Calculated properties

Formula, System, Theory, Remark, "Segregation energy at the most stable site, relative to a substitutional site in bulk Ru (negative = favorable segregation) [eV]"
V-doped Σ7 (21-30)[0001] symmetric tilt grain boundary of hcp Ru, area per solute atom of 0.61 nm², DFT (r2SCAN), this method missed its lab check, -0.48